Simulation summary

NiSiTi (space group F-43m, cubic) by PET-OMat-S (machine-learned potential) → B0 139 GPa
hcp titanium by EAM (force field) → B0 106 GPa; vs experiment: bulk modulus 108.4 GPa (α)
rock-salt RbCl (space group Fm-3m), at 1 GPa by DFT-PBEsol → B0 22 GPa; vs experiment: RbCl (rocksalt, Fm-3m) at ambient pressure: bulk modulus 15.6 GPa (293 K)
CNbRuTa (space group P-6m2, hexagonal) by PET-MAD-S 1.6 (machine-learned potential) → B0 242 GPa
rock-salt NaCl by DFT (LDA) → B0 32 GPa; vs experiment: bulk modulus 24 GPa (rock salt)
w-boron nitride by DFT-PBEsol → B0 386 GPa; vs experiment: bulk modulus 400 GPa (wurtzite, 300 K)
C2MoTa (space group P-3m1, trigonal) by SevenNet-0 (machine-learned potential) → B0 303 GPa
AgAuInSb (space group P3m1, trigonal) by DFT-PBEsol → B0 83 GPa
NbMo (space group Cmme) by DFT-PBEsol → B0 227 GPa
ordered Mg0.25Cd0.75Te (space group P-43m, cubic) by DFT-PBEsol → B0 40 GPa
BInP2 (space group P-4m2, tetragonal) by PET-OMAD-S (machine-learned potential) → B0 100 GPa
MoP3TaTi (space group P3m1, trigonal) by DFT-r2SCAN → B0 187 GPa
fluorite-type PtSn2 by PET-OMAD-S (machine-learned potential) → B0 93 GPa
ordered Ge0.5Si0.5C (space group P-4m2, tetragonal), -1% strain applied along the [001] axis by DFT-PBEsol → B0 208 GPa
Heusler TiPd2Al (space group Fm-3m) by PET-OMAD-S (machine-learned potential) → B0 158 GPa
Al4Ni3Pt (space group Im-3m, cubic) by DFT-PBEsol → B0 179 GPa
Au2CuIn (space group P-6m2, hexagonal) by DFT-PBEsol → B0 121 GPa
Pd (palladium) (space group Fm-3m, cubic), P = 4 GPa by PET-OMAD-S (machine-learned potential) → B0 219 GPa; vs experiment: Pd (Fm-3m) at ambient pressure: bulk modulus 180.8 GPa (298 K, isothermal)
L12 Au3Li by DFT (LDA) → B0 145 GPa
rock-salt lead(II) selenide (space group Fm-3m, cubic) by DFT (LDA) → B0 60 GPa; vs experiment: bulk modulus 54 GPa (cubic, from single-crystal elastic constants)
LuOF (lutetium oxyfluoride) (space group R-3m, rhombohedral) by PET-OMAD-S (machine-learned potential) → B0 133 GPa
CuAu-ordered Ga0.5Al0.5N by DFT-PBEsol → B0 194 GPa
ordered Cd0.5Zn0.5Se (space group P-4m2, tetragonal) by DFT-PBEsol → B0 59 GPa
Se2TlY (space group R-3m, rhombohedral) by DFT-PBEsol → B0 45 GPa